Calculated properties

crystal, symmetry, case, theory, ΔH_sol(Rh) [eV], E_sol(Rh) at the solubility limit [eV], ΔV per Rh atom [Å³]
α-iron disilicide, -, Rh as a dilute alloying solute, r2SCAN, -0.82, 0.90, 8.5
NbTa₄C₄, #87, Rh as a dilute alloying solute, r2SCAN, 0.80, 1.44, -0.6